Calculated properties

[r2SCAN] beta-Y2NCl3 (C2/m): m_e*[010] = 1.0 m_e, electron effective mass at 9° from the a axis = 1.7 m_e, m_e* (9° from c*) = 6.8 m_e
[r2SCAN+rVV10] C26H18N4 (P-1): electron effective mass m_e* (17° off the b-axis) = 2.5 m_e, electron effective mass at 16° from the a axis = 3.6 m_e
[r2SCAN+rVV10] RbAgS3 (C2/c): electron effective mass along [101] = 0.30 m_e, m_e*[010] = 0.54 m_e, electron effective mass at 12° from [10−1] = 1.0 m_e
[r2SCAN+rVV10] C3H3KN10O2 (P-1): electron effective mass at 23° from the a axis = 8.5 m_e, m_e* (16° from c*) = 14 m_e